DFT results

intermetallic TiRu2IrCo4 [C2/m], Fe(Co) defect (site 1 of 3), 1 of 16 replaced; r2SCAN (remark: doubtful: the cells may be in different spin or electronic states, so their differences needn't come from the stated change); N(E) within ~0.4 eV of E_F 0.913 states/eV per atom; total spin moment m_s of the cell 30.94 μ_B
Mg4ZnCdO6 (magnesium zinc cadmium oxide) [Pm]; optPBE-vdW; formation energy -2.4 eV/atom
Ba3Ru2NiO9 [P-3m1], neutral Ba vacancy (site 2 of 2), 30-atom cell, from the pure elements; PBEsol (remark: not the ground state; doubtful); defect formation enthalpy ΔH_f 6.8 eV
intermetallic NiCu11Sn4 [Pmm2], Sn(Cu)⁰ defect (site 2 of 6), relative to the pure elements, supercell of 32 atoms; AM05 (remark: doubtful: it includes the strain energy of another functional's geometry); defect formation enthalpy ΔH_f 1.2 eV
intermetallic SrNi4Ga2 [I4/mcm]; MACE-MPA-0 (machine-learned potential); average volume per atom 15 Å3/atom
intermetallic Ru4Pt (10-10) [P63/mmc], 7.0 Å thick film; r²SCAN+rVV10+SOC; work function φ 5.1 eV
L12 TiAl3 [Pm-3m], Ru substituting for Ti, 11.1% Ru; HSE06; N(E) within ~0.4 eV of E_F 0.400 states/eV per atom
A15 Nb3Si [Pm-3n], Mn substituting for Nb, 1 in 24; HSE06; substitution energy 2.1 eV
Mg2SnZnO4 [Pm]; HSE06; a-axis length 5.469 Å; b lattice parameter 3.337 Å; cell parameter along the c axis 5.933 Å
Ni7Ge (nickel germanide) [Fm-3m], Al(Ge) defect, 1 of 4 replaced; r2SCAN (remark: doubtful: two programs disagree under PBEsol); total spin moment m_s of the cell 14.9 μ_B
In1 N2 Sb1 Ti4 (11-20) [P-6m2], 4.7 Å thick film; r²SCAN+D3(BJ)-ATM; N(E) within ~0.2 eV of E_F 0.557 states/eV per atom
As1 Au1 C2 Mn4 [P-6m2]; PBEsol; N(E) within ~0.4 eV of E_F 0.550 states/eV per atom; spin polarization ratio near the Fermi energy -25.78 %; largest atomic spin magnetic moment 2.151 μ_B
CrTi2ZrN4 (chromium titanium zirconium nitride) [R3m]; BLYP (remark: doubtful: it includes the strain energy of another functional's geometry); formation energy -1.5 eV/atom
intermetallic Ti4NbGa3 [I4/mmm], Ge(Ga) defect (14-fold site), 1 of 12 replaced; r2SCAN; substitution energy 0.1 eV
Cu6MoO8 (copper molybdenum oxide) [Pm-3]; r2SCAN; N(E) within ~0.4 eV of E_F 0.396 states/eV per atom; spin polarization ratio near the Fermi energy 7.88 %; largest atomic spin magnetic moment 1.405 μ_B
intermetallic Pd4Au3Sn (100) [I4/mmm], 4.2 Å thick film; rev-vdW-DF2; work function φ 5.2 eV